Calculated properties

compound, symmetry, method, result, expt.
ScPdZn, Cmcm, "phonons alone in r2SCAN, at 300 K", "electron mean free path λ at 300 K (r2SCAN, with any SOC correction) 7.9 nm; r2SCAN electron-phonon resistivity at 300 K, SOC-corrected where applicable 17.46 μΩ cm", -
Sc₃AsSe₂, Immm, "phonons alone in r2SCAN, at 300 K", "electron mean free path λ at 300 K (r2SCAN, with any SOC correction) 5.8 nm; r2SCAN electron-phonon resistivity at 300 K, SOC-corrected where applicable 24.89 μΩ cm", -
RbAu₃Sn₄, P4/mmm, "the Boltzmann equation for a metal (on r2SCAN's electron-phonon coupling, with PBEsol's spin-orbit correction)", "electron mean free path λ at 300 K (r2SCAN, with any SOC correction) 5.5 nm; r2SCAN electron-phonon resistivity at 300 K, SOC-corrected where applicable 33.78 μΩ cm; r2SCAN square-wire resistivity ρ (w = 8 nm, T = 300 K, any SOC correction included) 44.2 μΩ cm; Drude relaxation time at 300 K (r2SCAN, with any spin-orbit correction) 6.2 fs; electrical resistivity anisotropy ratio (max/min) 3.18; phonon-limited resistivity along the most conductive direction at 300 K 26.06 μΩ cm", -
DyGa3, Pm-3m, "phonons alone in r2SCAN, at 300 K", "electron mean free path λ at 300 K (r2SCAN, with any SOC correction) 6.8 nm; r2SCAN electron-phonon resistivity at 300 K, SOC-corrected where applicable 15.64 μΩ cm", -
A15 V3Sb, Pm-3n, "the Boltzmann equation for a metal (on r2SCAN's electron-phonon coupling, with PBEsol's spin-orbit correction)", "electron mean free path λ at 300 K (r2SCAN, with any SOC correction) 3.0 nm; r2SCAN electron-phonon resistivity at 300 K, SOC-corrected where applicable 129.02 μΩ cm; r2SCAN square-wire resistivity ρ (w = 8 nm, T = 300 K, any SOC correction included) 163.1 μΩ cm; Drude relaxation time at 300 K 11.88 fs; ratio of worst-direction to best-direction resistivity in r2SCAN, after any SOC correction 1.00; phonon-limited resistivity at 300 K along the most conductive direction (r2SCAN, with any spin-orbit correction) 129.02 μΩ cm", -
Ru₇B₃, P6₃mc, "phonons alone in r2SCAN, at 300 K", "electron mean free path λ at 300 K (r2SCAN, with any SOC correction) 1.4 nm; electron-phonon resistivity ρ_e-ph at T = 300 K 135.09 μΩ cm", -
Zr₂MoSi₂, P4/mbm, "phonons alone in r2SCAN, at 300 K", "electron mean free path λ at 300 K (r2SCAN, with any SOC correction) 9.0 nm; r2SCAN electron-phonon resistivity at 300 K, SOC-corrected where applicable 42.74 μΩ cm", -
Y₃Se₂S₂, C2/m, "phonons alone in r2SCAN, at 300 K", "electron mean free path λ at 300 K (r2SCAN, with any SOC correction) 6.8 nm; r2SCAN electron-phonon resistivity at 300 K, SOC-corrected where applicable 46.14 μΩ cm", -
YZrN2, R-3m, "phonons alone in r2SCAN, at 300 K", "electron mean free path λ at 300 K (r2SCAN, with any SOC correction) 9.0 nm; r2SCAN electron-phonon resistivity at 300 K, SOC-corrected where applicable 13.77 μΩ cm", -
Sr2CuSi3, Fmmm, "phonons alone in r2SCAN, at 300 K", "electron mean free path λ at 300 K (r2SCAN, with any SOC correction) 18.6 nm; electron-phonon resistivity ρ_e-ph at T = 300 K 42.36 μΩ cm", -
W2C, P-31m, "the Boltzmann equation for a metal (on r2SCAN's electron-phonon coupling, with PBEsol's spin-orbit correction)", "electron mean free path λ at 300 K (r2SCAN, with any SOC correction) 2.0 nm; electron-phonon resistivity ρ_e-ph at T = 300 K 60.25 μΩ cm; r2SCAN square-wire resistivity ρ (w = 8 nm, T = 300 K, any SOC correction included) 67.6 μΩ cm; Drude relaxation time at 300 K (r2SCAN, with any spin-orbit correction) 4.0 fs; ratio of worst-direction to best-direction resistivity in r2SCAN, after any SOC correction 1.11; phonon-limited resistivity at 300 K along the most conductive direction (r2SCAN, with any spin-orbit correction) 56.31 μΩ cm", W2C (β): resistivity = 81 μΩ cm (293 K)
VW₇, R3̄m, "the Boltzmann equation for a metal (on r2SCAN's electron-phonon coupling, with PBEsol's spin-orbit correction)", "electron mean free path λ at 300 K (r2SCAN, with any SOC correction) 21.8 nm; r2SCAN electron-phonon resistivity at 300 K, SOC-corrected where applicable 6.36 μΩ cm; r2SCAN square-wire resistivity ρ (w = 8 nm, T = 300 K, any SOC correction included) 13.7 μΩ cm; Drude relaxation time at 300 K (r2SCAN, with any spin-orbit correction) 22.3 fs; electrical resistivity anisotropy ratio (max/min) 1.03; phonon-limited resistivity along the most conductive direction at 300 K 6.24 μΩ cm", -